Simulation summary

Q: What does a mean-field microkinetic model on r2SCAN+rVV10//rev-vdW-DF2 (worse than guessing on published processes) give for thermal ALD of Mo on Mo(110) from MoOCl4, then H2O (doses: 10 Pa for 2 s then 100 Pa for 10 s, with 5 s purges) (remark: this model missed its lab check; saturation is unsure, as dense layers rebuild the surface; no growth of Mo, with solid MoO2 favoured; that may be false, as this functional puts deposition too far uphill)?
A: The net number of Mo atoms deposited per unit area per cycle at 100 °C is 0.00 atoms/nm², the net number of Mo atoms deposited per unit area per cycle at 200 °C is 0.00 atoms/nm², the net number of Mo atoms deposited per unit area per cycle at 300 °C is 0.00 atoms/nm² and the net number of Mo atoms deposited per unit area per cycle at 400 °C is 0.00 atoms/nm².